DFT results

Co at the Σ13 (431)[-111] symmetric tilt grain boundary in fcc Cu, substituting for Cu, 3.07 solute atoms per nm²; LDA + Landauer transport (remark: the same calculation in r2SCAN missed its lab check on pure metals' clean boundaries; the functionals differ widely on the added resistance; what a magnetic solute adds depends strongly on the functional; may not be converged); specific resistance of one spin channel alone (spin up) 0.369 fΩ m²; specific resistance of one spin channel alone (spin down) 1.73 fΩ m²